| Crystal | Symmetry | Case | Method | Lowest ω_opt(Γ) (< 0 if imaginary) [cm⁻¹] |
|---|---|---|---|---|
| fluorite-type CoSi2 | Fm-3m | at 10 GPa | LDA | 373.5 |
| rock-salt HfN | - | -3% axial strain in the [001] direction | PBE | 469.9 |
| Be₂AlN₂Cl | P-6m2, no. 187 | - | SevenNet-l3i5+D3(BJ) (machine-learned potential) | -30.31 |
| Se | P3₁21, no. 152 | - | PBE+D3(BJ)+SOC | 127.3 |